Q: What does G0W0@ωB97X-D3(BJ)//ωB97X-D3(BJ) give for gaseous SiHCl2I (name: dichloroiodosilane)?
A: The binding energy of occupied level 1 counted down from the HOMO, degenerate levels counted once is 10.4 eV, the binding energy of occupied level 2 counted down from the HOMO, degenerate levels counted once is 11.7 eV, the binding energy of occupied level 3 counted down from the HOMO, degenerate levels counted once is 12.3 eV, the binding energy of occupied level 4 counted down from the HOMO, degenerate levels counted once is 12.7 eV, the binding energy of occupied level 5 counted down from the HOMO, degenerate levels counted once is 13.9 eV and the binding energy of occupied level 6 counted down from the HOMO, degenerate levels counted once is 14.7 eV.